Computed values

Within r2SCAN, Ba6GaSi2 (space group Immm) is found to have a net magnetic moment of 0.0 μB/atom.
monoclinic lithium vanadium oxide (Li<sub>2</sub>V<sub>6</sub>O<sub>13</sub>) (space group #12) was studied in r²SCAN+U, where its net magnetic moment equals 0.3 μB/atom.
Within r2SCAN, monoclinic intermetallic ZrCrZn<sub>11</sub> (space group #12) is found to have a net magnetic moment of 0.0 μB/atom.
tetragonal potassium manganese oxide (K<sub>3</sub>MnO<sub>4</sub>) (space group #121) was studied in r²SCAN+U, where its net magnetic moment equals 0.0 μB/atom.
Within r²SCAN+rVV10, monoclinic rubidium potassium barium bromide (Rb<sub>3</sub>K<sub>2</sub>BaBr<sub>6</sub>) (space group #12) is found to have a net magnetic moment of 0.0 μB/atom.
Within r2SCAN, hexagonal titanium chromium gallium carbide (TiCrGaC) (space group #186) is found to have a net magnetic moment of 0.0 μB/atom.
Within r2SCAN, tetragonal intermetallic MgNiPt<sub>6</sub> (space group #123) is found to have a net magnetic moment of 0.0 μB/atom.
triclinic V<sub>3</sub>OF<sub>11</sub> (space group #1) was studied in r²SCAN+U+rVV10, where its net magnetic moment equals 0.0 μB/atom.
triclinic calcium cobalt nitride (Ca<sub>3</sub>Co<sub>3</sub>N<sub>5</sub>) (space group #2) was studied in r2SCAN, where its net magnetic moment equals 0.0 μB/atom.
In3CrS6 (space group R3) was studied in r2SCAN, where its net magnetic moment equals 0.0 μB/atom.
monoclinic iron niobium selenide (FeNb<sub>2</sub>Se<sub>4</sub>) (space group #12) was studied in r2SCAN, where its net magnetic moment equals 0.0 μB/atom.
Within r²SCAN+U, rhombohedral rubidium indium neptunium bromide (RbIn<sub>2</sub>NpBr<sub>6</sub>) (space group #146) is found to have a net magnetic moment of 0.4 μB/atom.
hexagonal lanthanum ruthenium iodide (La<sub>2</sub>Ru<sub>2</sub>I) (space group #194) was studied in r²SCAN+rVV10, where its net magnetic moment equals 0.3 μB/atom.
monoclinic calcium gallium germanide (Ca<sub>8</sub>Ga<sub>2</sub>Ge) (space group #12) was studied in r2SCAN, where its net magnetic moment equals 0.2 μB/atom.
Within r²SCAN+rVV10, monoclinic cesium silver plutonium bromide (CsAgPuBr<sub>5</sub>) (space group #15) is found to have a net magnetic moment of 0.6 μB/atom.
trigonal potassium thallium rhodium fluoride (KTlRhF<sub>6</sub>) (space group #149) was studied in r2SCAN, where its net magnetic moment equals 0.0 μB/atom.
Within r2SCAN, trigonal actinium platinum tin oxide (AcPtSnO<sub>6</sub>) (space group #163) is found to have a net magnetic moment of 0.1 μB/atom.
monoclinic bismuth chromium chloride (BiCrCl<sub>6</sub>) (space group #5) was studied in r²SCAN+U+rVV10, where its net magnetic moment equals 0.0 μB/atom.
Within r2SCAN, tetragonal intermetallic NbV<sub>2</sub>Mo (space group #123) is found to have a net magnetic moment of 0.0 μB/atom.
monoclinic potassium lithium plutonium oxide (K<sub>3</sub>LiPu<sub>2</sub>O<sub>6</sub>) (space group #12) was studied in r2SCAN, where its net magnetic moment equals 0.0 μB/atom.
monoclinic Ce(CN<sub>2</sub>)Br (space group #11) was studied in r2SCAN, where its net magnetic moment equals 0.0 μB/atom.
Within r²SCAN+U+rVV10, orthorhombic MoBr<sub>2</sub>Cl (space group #59) is found to have a net magnetic moment of 0.0 μB/atom.
FePd8Cu2 (space group C2/m) was studied in r2SCAN, where its net magnetic moment equals 0.5 μB/atom.
Within r2SCAN, TiCoNi2 (space group P4/mmm) is found to have a net magnetic moment of 0.2 μB/atom.
VNi14Ga (space group P4/mmm) was studied in r2SCAN, where its net magnetic moment equals 0.4 μB/atom.
trigonal intermetallic Sc<sub>2</sub>MnZn<sub>6</sub> (space group #164) was studied in r2SCAN, where its net magnetic moment equals 0.0 μB/atom.
orthorhombic intermetallic Ti<sub>4</sub>NbZn<sub>3</sub> (space group #47) was studied in r2SCAN, where its net magnetic moment equals 0.0 μB/atom.
Within r2SCAN, triclinic lead actinium silver fluoride (PbAcAg<sub>2</sub>F<sub>8</sub>) (space group #2) is found to have a net magnetic moment of 0.1 μB/atom.
tetragonal yttrium nickel platinum silicide (Y<sub>2</sub>Ni<sub>3</sub>PtSi<sub>4</sub>) (space group #115) was studied in r2SCAN, where its net magnetic moment equals 0.1 μB/atom.
Within r2SCAN, Ti4WBi2 (space group I4/mcm) is found to have a net magnetic moment of 0.0 μB/atom.
Within r2SCAN, monoclinic intermetallic Fe<sub>2</sub>Pd<sub>8</sub>Al (space group #12) is found to have a net magnetic moment of 0.8 μB/atom.
tetragonal Ti<sub>4</sub>GeBi<sub>2</sub> (space group #140) was studied in r2SCAN, where its net magnetic moment equals 0.0 μB/atom.